First-principles data

With HSE06 on r2SCAN+rVV10 geometries, we obtain for Pca2₁ HfO$_{2}$ with 6.25% Ce on the cation sites (lattice-matched to the polar phase's (001) plane under -1% biaxial strain, own minimum-energy orientation, cation disorder from a single Hf$_{30}$Ce$_{2}$O$_{64}$ SQS) (remark: not checked against measurements) an E$_{HOMO}$ − E$_{HOMO}$(polar Pca2_1 film), anion-aligned of 0.00 eV and a lowest unoccupied level relative to that of the polar Pca21 film, aligned at the anions of 0.00 eV.
Calculations on Pca2₁ Hf$_{0.5}$Zr$_{0.5}$O$_{2}$ with 6.25% Ti on the cation sites (lattice-matched to the polar phase's (111) plane under -1% biaxial strain, own minimum-energy orientation, cation disorder from a single Hf$_{15}$Zr$_{15}$Ti$_{2}$O$_{64}$ SQS) with HSE06 on r2SCAN+rVV10 geometries (remark: not checked against measurements) yield an E$_{HOMO}$ − E$_{HOMO}$(polar Pca2_1 film), anion-aligned of 0.00 eV and a lowest unoccupied level relative to that of the polar Pca21 film, aligned at the anions of 0.00 eV.
With HSE06 on r2SCAN+rVV10 geometries, we obtain for Ca-doped monoclinic Hf$_{0.5}$Zr$_{0.5}$O$_{2}$ (P21/c) with Ca on 3.12% of cation sites and charge-compensating vacancies on 1.56% of O sites (lattice-matched to the polar phase's (111) plane under -1% biaxial strain, own minimum-energy orientation, cation disorder from a single Zr$_{16}$Hf$_{15}$CaO$_{63}$ SQS) (remark: not checked against measurements; the monoclinic phase is strongly distorted) an E$_{HOMO}$ − E$_{HOMO}$(polar Pca2_1 film), anion-aligned of -0.05 eV and a lowest unoccupied level relative to that of the polar Pca21 film, aligned at the anions of 0.21 eV.